V2Re (P-3m1) / r2SCAN meta-GGA / minimum site-exchange energy of two unlike atoms 0.32 eV
Bi2Te2S (R-3m) / HSE06+D3 / minimum site-exchange energy of two unlike atoms 1.40 eV
Ga3Fe2 (P-3m1), elements: metals / DFT (PBEsol) / minimum site-exchange energy of two unlike atoms 0.91 eV
Ag2InGaTe2Se2 (C2) / r2SCAN+rVV10 / minimum site-exchange energy of two unlike atoms 0.03 eV
chalcopyrite silver gallium sulfide / r2SCAN meta-GGA / minimum site-exchange energy of two unlike atoms 1.85 eV
BeNaAs (P4/nmm), elements: metals / r2SCAN meta-GGA (remark: another defect is cheaper) / minimum site-exchange energy of two unlike atoms 3.03 eV
CsCl-type CuSc / r2SCAN meta-GGA / minimum site-exchange energy of two unlike atoms 2.13 eV
ScAsTe (Pnma), elements: metals / r2SCAN meta-GGA / minimum site-exchange energy of two unlike atoms 1.88 eV
copper indium telluride (I-42d), elements: metals / r2SCAN meta-GGA / minimum site-exchange energy of two unlike atoms 0.72 eV
Al4LaSr (R-3m), elements: metals / r2SCAN meta-GGA / minimum site-exchange energy of two unlike atoms 0.04 eV
SnSb2Te3 (P-3m1) / r2SCAN meta-GGA / minimum site-exchange energy of two unlike atoms -0.09 eV
Hg2Sc7Te2 (Imm2), elements: metals / r2SCAN+rVV10 / minimum site-exchange energy of two unlike atoms 0.79 eV
ErSm2Si2 (P4/mbm) / r2SCAN meta-GGA / minimum site-exchange energy of two unlike atoms 0.34 eV
KVMoO6 (Pnma) / r2SCAN meta-GGA / minimum site-exchange energy of two unlike atoms 0.08 eV
BiPtSb (P2_13) / r2SCAN meta-GGA / minimum site-exchange energy of two unlike atoms 0.06 eV
RhCuTe4 (P2_1/c), elements: metals / r2SCAN meta-GGA / minimum site-exchange energy of two unlike atoms 0.41 eV